Q: What does DFT-r2SCAN give for Cu3WAsSe3 [Pma2]?
A: The formation enthalpy is -0.3 eV/atom.

Q: What does DFT-r2SCAN give for V₃Mn₅Si₁₆ [#69]?
A: The energy change from FM to the most stable non-FM ordering is 9 meV per magnetic atom.

Task: estimate the DFT-r2SCAN result for Rb₃Mg₂Cl₇ [#139].
Answer: calculated Eg^dir 5.79 eV

Q: What does DFT-r2SCAN give for Ba₂Sc₈Ir₅Cu₃ [#139]?
A: The magnetization M is 0.0 μB/atom.

Task: estimate the DFT-r2SCAN result for the (001) ZnTiN₂ surface [#115].
Answer: surface energy per unit area 1.9 J/m²

Q: What does DFT-HSE06 give for WO₃ [#38]?
A: The calculated electronic band gap is 2.8 eV.
Experiment gives WO3 (P21/c) a band gap of 2.7 eV (n-type).

Task: estimate the DFT-r2SCAN result for Dy₄HgS₂ [#63].
Answer: V/N 24 Å³/atom

Q: What does DFT (LDA) give for Ni₂Cu₄Sn₅ [#15]?
A: The bulk modulus B0 is 119 GPa.

Task: estimate the DFT-r2SCAN result for WFe₂Be [#225].
Answer: elastic shear modulus 101 GPa and E-modulus 250 GPa

Q: What does r2SCAN+rVV10 give for the (211) A15 Nb₃Ge surface [#223]?
A: The surface energy per unit area is 2.3 J/m².

Q: What does DFT-r2SCAN give for Hf₃TiB₈O₂₀ [#1]?
A: The bulk modulus B0 is 231 GPa.

Task: estimate the DFT-r2SCAN result for HfZrCN [#160].
Answer: formation enthalpy -1.5 eV/atom

Task: estimate the r2SCAN+rVV10 result for the (110) Ga₄AsPS₃ surface [#29].
Answer: surface energy per unit area 0.6 J/m²

Task: estimate the DFT-HSE06 result for EuAg₁₂Cd₁₁Ga₁₂Te₃₆ [#8].
Answer: calculated electronic band gap 0.8 eV

Task: estimate the DFT-HSE06 result for K₄YSb₃Te₈ [#212].
Answer: calculated electronic band gap 1.8 eV

Q: What does DFT-r2SCAN give for Hf₃O₅(TeO₃) [#147]?
A: The elastic shear modulus is 61 GPa and the E-modulus is 148 GPa.

Q: What does DFT-r2SCAN give for Na₃CuNb₄O₁₂ [#2]?
A: The density is 4.58 g/cm^3, the formation energy with respect to competing phases is 29 meV atom⁻¹ and the E_coh per atom is 5.92 eV/atom.

Q: What does derived from HSE06, and from the study of a defect (r2SCAN+rVV10, against HSE06's band edges, with one trapped carrier's self-interaction removed) give for Li on Zn's site in K2Zn6O7 [P42/mnm]?
A: The ΔE between dopant acceptor level EA and nearest band edge is 1.14 eV.

Task: estimate the r2SCAN+rVV10 result for PdSeS [#4].
Answer: elastic shear modulus 22 GPa and E-modulus 57 GPa

Q: What does DFT-r2SCAN give for the (100) ZrAl₂ surface [#65]?
A: The electron work function is 4.1 eV.

Q: What does DD-r2SCANH give for rutile TiO₂ [#136]?
A: The Eg^dir − Eg (DD-r2SCANH) is 0.00 eV.

Q: What does DFT-r2SCAN give for the (112̄0) MnNi₃Al₄ surface [#166]?
A: The electron work function is 4.7 eV.

Task: estimate the r2SCAN+rVV10 result for the (0001) TlDyS₂ surface [#166].
Answer: surface energy per unit area 0.3 J/m²

Q: What does DFT-HSE06 give for KBaHgS₂F [#59]?
A: The calculated electronic band gap is 2.2 eV.